Simulation summary

| crystal | space group | system | experiment | theory | remark | result |
|---|---|---|---|---|---|---|
| Sc3LuN4 | #123 | - | - | r2SCAN-L | - | volume 11.9 Å³/atom |
| Hf3TeSe | #63 | - | - | HSE12s | - | calculated band gap 0.00 eV |
| Cu3Ta | #194 | - | - | PET-OMat-S (machine-learned potential) | - | formation energy 0.18 eV/atom |
| Ag2FePd3 | #123 | - | - | PBEsol | doubtful: it relaxed to a cell whose proportions differ from the given one's by over 8% | formation energy -0.05 eV/atom |
| GaMg3CaSr | #160 | - | - | optB86b-vdW | - | volume 26.7 Å³/atom |
| IrHfGe | #187 | - | - | HSE06 | - | bulk modulus 205 GPa |
| tetragonal MoSrO4 | - | -0.75% (001) biaxial strain | unstrained MoSrO4 (scheelite, I41/a): refractive index = 1.94 (single crystal) | HSE06+BSE | - | binding energy of the lowest direct exciton 1.736 eV; energy of the lowest bright exciton 3.873 eV; refractive index at 589 nm with excitons 2.025 |
| Au3Pt | #12 | +1.2% (001) biaxial strain | - | PBEsol | without LO-TO splitting | highest zone-center phonon frequency 164 cm-1 |
| Ir5V | #123 | - | - | HSE06 | - | bulk modulus 367 GPa |
| Pd2SrGeP | #107 | - | - | AM05 | - | density of states within about 0.2 eV of the Fermi level 0.453 states/eV per atom |
| MoB3 | R-3m | - | - | PBEsol | - | resistivity from phonons at 300 K (in the basal plane) 18.47 μΩ cm; resistivity from phonons at 300 K (along c) 19.32 μΩ cm; electron-phonon coupling constant λ 0.225; electrons' mean free path at 300 K 18.42 nm |
| AuCu2La | #123 | same cell size and shape as LaPd2Au | - | HSE06 | - | density of states within about 0.2 eV of the Fermi level 0.533 states/eV per atom; mean Fermi velocity 5.401 10⁵ m/s |
| α-Ti | #194 | [11-20]–[1-100] shear strain: +1.5% | - | PET-OMat-S (machine-learned potential) | - | lowest optical phonon at the zone centre (negative if imaginary) 96.30 cm⁻¹ |
| AgP2 | #14 | - | - | r2SCAN | - | calculated band gap 0.81 eV |
| CoTiGe | #189 | +2.4% (0001) biaxial strain | - | PET-OMat-S (machine-learned potential) | - | lowest optical phonon at the zone centre (negative if imaginary) 28.45 cm⁻¹ |
| AgPt3Pd | #15 | - | - | PBEsol | - | lowest optical phonon at the zone centre (negative if imaginary) 67.92 cm⁻¹ |
| YInSc2N4 | #166 | - | - | r2SCAN | - | formation energy -1.56 eV/atom |
| Zn4Se3Te | #160 | - | - | PET-OMat-S (machine-learned potential) | - | bulk modulus 51 GPa |
| Al2Zn4TiSc | #123 | - | - | HSE06 | - | volume 16.0 Å³/atom |
| Ag2BeI3Br | #8 | - | - | r2SCAN | - | highest zone-centre vibration of the computed cell 469.5 cm⁻¹; energy of mixing from BeAg2I4 and BeAg2Br4 in the I-42m structure 0.843 meV/atom |
| RbKCl2F2 | #63 | - | - | r2SCAN+D4 | - | mean electron effective mass 1.71 m_e |
| CsNaZn2Sb2 | P-3m1 | - | - | sX-LDA | - | calculated band gap 0.92 eV |
| SnB2TiO6 | #148 | - | - | MACE-MPA-0 (machine-learned potential) | - | formation energy -2.49 eV/atom |
| LuRhH6 | R-3m | - | - | PBEsol+U+SOC | - | mean electron effective mass 0.49 m_e |